Th2Ni17 (P63/mmc) by DFT-r2SCAN -> lattice parameter a 8.297 Å, c-axis length 7.989 Å; vs lab value: a = 8.37, c = 8.14 Å (Th2Ni17 type)
orthorhombic Sb2Se3 (Pnma) by rev-vdW-DF2 -> lattice parameter a 11.90 Å, cell length b 4.021 Å, c-axis length 11.44 Å, D_calc 5.832 g/cm³, average nearest-neighbour interatomic distance 2.702 Å, average interlayer spacing 5.948 Å; vs lab value: a = 11.68 Å (300 K, on the paper's own axes), density = 5.81 g/cm³ (300 K)